Li5BiO5 (C2/m)
functional: r2SCAN meta-GGA
hole effective mass (harmonic mean over directions): 1.165 m0

Li2SrCrO4 (I-42m, no. 121)
functional: r2SCAN meta-GGA
remark: doubtful
hole effective mass (harmonic mean over directions): 5.331 m0

RbNaZnS2 (C2/c)
functional: AM05
hole effective mass (harmonic mean over directions): 0.942 m0

Sc2Al2B3N7 (Imm2, no. 44), keeping the Ga2Al2B3N7 lattice
functional: r²SCAN+rVV10
remark: doubtful
hole effective mass (harmonic mean over directions): 1.738 m0

Cd2TeSO8 (P-4m2), at 0.5 GPa
functional: SOGGA
remark: doubtful: the cell may not be fully relaxed
hole effective mass (harmonic mean over directions): 5.652 m0

Ge3SbO4F3 (P1), on the lattice of Ge3PO4F3
functional: DFT (PBEsol)
hole effective mass (harmonic mean over directions): 3.417 m0

Cs2LiNF6 (Fm-3m, no. 225), under 6 GPa
functional: GLLB-SC
remark: doubtful
hole effective mass (harmonic mean over directions): 5.991 m0

C4H9N5 (C2/c, no. 15), under biaxial strain of -1.5% in the (001) plane, other dimensions fixed
functional: r²SCAN+D3(BJ)
remark: doubtful
hole effective mass (harmonic mean over directions): 3.712 m0